When Y6ScBN8 (P2/m) is calculated with HSE06, the calculated direct band gap is 1.293 eV.
When Zr2SnS6 (P-3m1) (-3.6% biaxial strain in the (0001) plane, other dimensions held) is calculated with HSE06+D3, the calculated direct band gap is 2.131 eV, the directionally averaged hole effective mass (harmonic mean) is 0.382 m_e, the strain energy per atom is 34.04 meV per atom and the average in-plane normal stress (+ tensile, − compressive) is -6.903 GPa.